First-principles data

Crystal; Space group; Functional; Result
SnBeP2; I-42d; r2SCAN meta-GGA; V/N 19.9 Å3/atom
VMnF4; Cmmm; r2SCAN+U; magnetic moment per atom 0.33 Bohr magnetons per atom